{"compound": "c-BN", "system": "Ti-on-B substitution, charge -1, spin 1, about Td symmetry, nucleus: B with 4 N at 1.53 to 1.57 Å, 5.13 Å from the atom with the most spin, mean of 12 alike", "method": "DD-PBE0 on HSE06 geometries", "a_iso(¹¹B) [MHz]": 0.25, "axial part b of the boron-11 hyperfine tensor (where A∥ = a + 2b) [MHz]": 0.15, "nuclear quadrupole coupling constant of ¹¹B [MHz]": -0.26, "integrated spin magnetization in the atom's Voronoi volume [electrons]": 0.001}